Task: estimate the r²SCAN+rVV10 result for CoCp2 adsorbed on bare amorphous InGaZnO4 (coverage 0.86 × 10¹⁴ cm⁻², molecular state) (remark: the gap nearly closes, so it's sensitive to the cell and method; one small patch, and a learned potential made the glass).
Answer: shortest C-Zn bond length between adsorbate and surface 2.23 Å, largest Δr(Co–C) upon adsorption 0.113 Å and maximum adsorption-induced C–C bond length change -0.036 Å

Task: estimate the r²SCAN+rVV10 result for MgCp2 adsorbed on fluorinated wurtzite ZnO(10-10), with 11.9 F per nm² (coverage 0.75 per nm², intact) (remark: partly dissociated, with a bond stretched by over 18%; the gap nearly closes, so it's sensitive to the cell and method; the surface is metastable, as it has a lower form; a bond of the surface opens).
Answer: shortest C-Zn bond length between adsorbate and surface 2.10 Å, shortest Mg-F bond length between adsorbate and surface 2.01 Å, largest Δr(Mg–C) upon adsorption 1.539 Å and maximum adsorption-induced C–C bond length change 0.032 Å